Computed values

Crystal & Symmetry & System & Method & Remark & Result \\
\hline
LuAgTa4O12 & P-1 & - & DFT (PBEsol) & - & CBM effective mass 1.49 m₀ \\
orthorhombic intermetallic PtNiAgCu5 & #25 & +0.75% uniaxial strain along [001] & DFT (PBEsol) & - & atomic volume 12.4 A^3/atom \\
rhombohedral VAl3O6 (vanadium aluminum oxide) & #146 & -2% biaxial strain in the (0001) plane & DFT (PBE) & doubtful & total energy per atom referenced to zero strain 11.48 meV/atom \\
FeGa2Te4 & P-42m & at 1.5 GPa & DFT (PBEsol) & - & calculated E_g 0.00 eV \\